Computed values

When Bi4In15Mg [P4/mmm] is calculated with r2SCAN+rVV10, the absorptive part of the interband relative permittivity at 0.5 eV is 176, the absorptive part of the interband relative permittivity at 0.75 eV is 102, the absorptive part of the interband relative permittivity at 1 eV is 69, the absorptive part of the interband relative permittivity at 1.25 eV is 51, the absorptive part of the interband relative permittivity at 1.5 eV is 41 and the absorptive part of the interband relative permittivity at 2 eV is 23.
We ran r²SCAN on Ag3Al5 [Cm] and found that its absorptive part of the interband relative permittivity at 0.5 eV is 139, its absorptive part of the interband relative permittivity at 0.75 eV is 133, its absorptive part of the interband relative permittivity at 1 eV is 90, its absorptive part of the interband relative permittivity at 1.25 eV is 59, its absorptive part of the interband relative permittivity at 1.5 eV is 45 and its absorptive part of the interband relative permittivity at 2 eV is 28.
When LaPdPtZn2 [Imm2] is calculated with r²SCAN, the absorptive part of the interband relative permittivity at 3 eV is 13 and the absorptive part of the interband relative permittivity at 5 eV is 5.9.
We ran r2SCAN+rVV10 on AgBi2TeS3 [R-3m] and found that its absorptive part of the interband relative permittivity at 0.5 eV is 22, its absorptive part of the interband relative permittivity at 0.75 eV is 9.2, its absorptive part of the interband relative permittivity at 1 eV is 4.2, its absorptive part of the interband relative permittivity at 1.25 eV is 4.8, its absorptive part of the interband relative permittivity at 1.5 eV is 3.9 and its absorptive part of the interband relative permittivity at 2 eV is 4.1.
When Au6CaMg5 [P2/m] is calculated with r²SCAN, the absorptive part of the interband relative permittivity at 3 eV is 2.6 and the absorptive part of the interband relative permittivity at 5 eV is 3.4.
When CoNi2 [Immm] is calculated with r²SCAN, the absorptive part of the interband relative permittivity at 3 eV is 13 and the absorptive part of the interband relative permittivity at 5 eV is 3.9.
We ran r²SCAN on La2Pd5Sn [I4mm] and found that its absorptive part of the interband relative permittivity at 0.5 eV is 31, its absorptive part of the interband relative permittivity at 0.75 eV is 48, its absorptive part of the interband relative permittivity at 1 eV is 54, its absorptive part of the interband relative permittivity at 1.25 eV is 41, its absorptive part of the interband relative permittivity at 1.5 eV is 28 and its absorptive part of the interband relative permittivity at 2 eV is 16.
We ran r²SCAN on Mg2NiSc2 [I4/mmm] and found that its absorptive part of the interband relative permittivity at 3 eV is 12 and its absorptive part of the interband relative permittivity at 5 eV is 5.3.
When CrRh2Pd [R-3m] is calculated with r²SCAN, the absorptive part of the interband relative permittivity at 0.5 eV is 153, the absorptive part of the interband relative permittivity at 0.75 eV is 83, the absorptive part of the interband relative permittivity at 1 eV is 60, the absorptive part of the interband relative permittivity at 1.25 eV is 51, the absorptive part of the interband relative permittivity at 1.5 eV is 39 and the absorptive part of the interband relative permittivity at 2 eV is 29.
When AlZr8 [I4/mmm] is calculated with r²SCAN, the absorptive part of the interband relative permittivity at 3 eV is 16 and the absorptive part of the interband relative permittivity at 5 eV is 7.1.
We ran r²SCAN on La2PtAu3Sn4 [P-4m2] and found that its absorptive part of the interband relative permittivity at 0.5 eV is 56, its absorptive part of the interband relative permittivity at 0.75 eV is 31, its absorptive part of the interband relative permittivity at 1 eV is 23, its absorptive part of the interband relative permittivity at 1.25 eV is 20, its absorptive part of the interband relative permittivity at 1.5 eV is 26 and its absorptive part of the interband relative permittivity at 2 eV is 18.
When TiMnIr2 [P4/mmm] is calculated with r²SCAN, the absorptive part of the interband relative permittivity at 3 eV is 29 and the absorptive part of the interband relative permittivity at 5 eV is 11.
When ordered Mg0.25Zn0.75Ag [Pmm2] is calculated with r²SCAN, the absorptive part of the interband relative permittivity at 0.5 eV is 60, the absorptive part of the interband relative permittivity at 0.75 eV is 24, the absorptive part of the interband relative permittivity at 1 eV is 16, the absorptive part of the interband relative permittivity at 1.25 eV is 13, the absorptive part of the interband relative permittivity at 1.5 eV is 13 and the absorptive part of the interband relative permittivity at 2 eV is 12.
When Ca2Pd4ZnSn3 [P-4m2] is calculated with r²SCAN, the absorptive part of the interband relative permittivity at 0.5 eV is 73, the absorptive part of the interband relative permittivity at 0.75 eV is 46, the absorptive part of the interband relative permittivity at 1 eV is 29, the absorptive part of the interband relative permittivity at 1.25 eV is 20, the absorptive part of the interband relative permittivity at 1.5 eV is 15 and the absorptive part of the interband relative permittivity at 2 eV is 7.8.
When Ca4InSi [C2/c] is calculated with r²SCAN, the absorptive part of the interband relative permittivity at 3 eV is 6.1 and the absorptive part of the interband relative permittivity at 5 eV is 4.4.
We ran r²SCAN on La3Pt4Zn2 [C2/m] and found that its absorptive part of the interband relative permittivity at 3 eV is 15 and its absorptive part of the interband relative permittivity at 5 eV is 7.4.
We ran r²SCAN on Y2Ru3 [Cmce] and found that its absorptive part of the interband relative permittivity at 0.5 eV is 90, its absorptive part of the interband relative permittivity at 0.75 eV is 52, its absorptive part of the interband relative permittivity at 1 eV is 42, its absorptive part of the interband relative permittivity at 1.25 eV is 33, its absorptive part of the interband relative permittivity at 1.5 eV is 28 and its absorptive part of the interband relative permittivity at 2 eV is 24.
When Ga3In4Zn [C2/m] is calculated with r²SCAN, the absorptive part of the interband relative permittivity at 3 eV is 6.1 and the absorptive part of the interband relative permittivity at 5 eV is 1.3.
We ran r²SCAN on MgPd2Al9 [I41/amd] and found that its absorptive part of the interband relative permittivity at 0.5 eV is 140, its absorptive part of the interband relative permittivity at 0.75 eV is 114, its absorptive part of the interband relative permittivity at 1 eV is 74, its absorptive part of the interband relative permittivity at 1.25 eV is 59, its absorptive part of the interband relative permittivity at 1.5 eV is 46 and its absorptive part of the interband relative permittivity at 2 eV is 31.
When GaMg4Sn3Sr2 [P-4m2] is calculated with r²SCAN, the absorptive part of the interband relative permittivity at 3 eV is 22 and the absorptive part of the interband relative permittivity at 5 eV is 4.6.
When Ge4Ir3Sr2Zn [P-4m2] is calculated with r²SCAN, the absorptive part of the interband relative permittivity at 3 eV is 8.1 and the absorptive part of the interband relative permittivity at 5 eV is 6.4.
We ran r2SCAN+rVV10 on Bi4La3Y [Cmmm] and found that its absorptive part of the interband relative permittivity at 3 eV is 13 and its absorptive part of the interband relative permittivity at 5 eV is 10.
When B4Ti3W [Pm] is calculated with r²SCAN, the absorptive part of the interband relative permittivity at 0.5 eV is 50, the absorptive part of the interband relative permittivity at 0.75 eV is 28, the absorptive part of the interband relative permittivity at 1 eV is 21, the absorptive part of the interband relative permittivity at 1.25 eV is 21, the absorptive part of the interband relative permittivity at 1.5 eV is 21 and the absorptive part of the interband relative permittivity at 2 eV is 20.
When NiS4V2 [Fd-3m] is calculated with r²SCAN, the absorptive part of the interband relative permittivity at 0.5 eV is 41, the absorptive part of the interband relative permittivity at 0.75 eV is 17, the absorptive part of the interband relative permittivity at 1 eV is 12, the absorptive part of the interband relative permittivity at 1.25 eV is 11, the absorptive part of the interband relative permittivity at 1.5 eV is 7.0 and the absorptive part of the interband relative permittivity at 2 eV is 9.1.
When Au5Pd6Sn [Immm] is calculated with r²SCAN, the absorptive part of the interband relative permittivity at 0.5 eV is 49, the absorptive part of the interband relative permittivity at 0.75 eV is 27, the absorptive part of the interband relative permittivity at 1 eV is 29, the absorptive part of the interband relative permittivity at 1.25 eV is 28, the absorptive part of the interband relative permittivity at 1.5 eV is 26 and the absorptive part of the interband relative permittivity at 2 eV is 16.
We ran r²SCAN on CaPt4Al6 [P-6m2] and found that its absorptive part of the interband relative permittivity at 0.5 eV is 70, its absorptive part of the interband relative permittivity at 0.75 eV is 62, its absorptive part of the interband relative permittivity at 1 eV is 62, its absorptive part of the interband relative permittivity at 1.25 eV is 38, its absorptive part of the interband relative permittivity at 1.5 eV is 18 and its absorptive part of the interband relative permittivity at 2 eV is 9.3.
When CoNiSi2Y [I-4m2] is calculated with r²SCAN, the absorptive part of the interband relative permittivity at 3 eV is 11 and the absorptive part of the interband relative permittivity at 5 eV is 7.9.
We ran r²SCAN on Zr3Au2Ga4 [C2/m] and found that its absorptive part of the interband relative permittivity at 0.5 eV is 43, its absorptive part of the interband relative permittivity at 0.75 eV is 33, its absorptive part of the interband relative permittivity at 1 eV is 25, its absorptive part of the interband relative permittivity at 1.25 eV is 23, its absorptive part of the interband relative permittivity at 1.5 eV is 25 and its absorptive part of the interband relative permittivity at 2 eV is 20.
We ran r²SCAN on L12 LaTl3 and found that its absorptive part of the interband relative permittivity at 0.5 eV is 96, its absorptive part of the interband relative permittivity at 0.75 eV is 50, its absorptive part of the interband relative permittivity at 1 eV is 41, its absorptive part of the interband relative permittivity at 1.25 eV is 33, its absorptive part of the interband relative permittivity at 1.5 eV is 27 and its absorptive part of the interband relative permittivity at 2 eV is 14.
We ran r²SCAN on Mg8Zn [I4/mmm] and found that its absorptive part of the interband relative permittivity at 3 eV is 2.2 and its absorptive part of the interband relative permittivity at 5 eV is 0.45.
When Al4GeIr [I41/amd] is calculated with r²SCAN, the absorptive part of the interband relative permittivity at 3 eV is 22 and the absorptive part of the interband relative permittivity at 5 eV is 9.9.
When Ru3YZr2 [P4/mmm] is calculated with r²SCAN, the absorptive part of the interband relative permittivity at 0.5 eV is 30, the absorptive part of the interband relative permittivity at 0.75 eV is 16, the absorptive part of the interband relative permittivity at 1 eV is 17, the absorptive part of the interband relative permittivity at 1.25 eV is 25, the absorptive part of the interband relative permittivity at 1.5 eV is 27 and the absorptive part of the interband relative permittivity at 2 eV is 19.